1. Dy4OsIn (space group F-43m): DFT-r2SCAN volume 26.1 Å³ per atom
2. Ge<sub>20</sub>Si<sub>3</sub> (space group Pm-3n): DFT-HSE06 heat of formation 0.05 eV/atom
3. Pt<sub>4</sub>CuAg<sub>2</sub>Au<sub>5</sub> (space group Amm2): DFT-r2SCAN bulk elastic modulus 177 GPa
4. ScNiPt2 (space group P4/mmm): DFT-r2SCAN net spin moment 0.16 μB per atom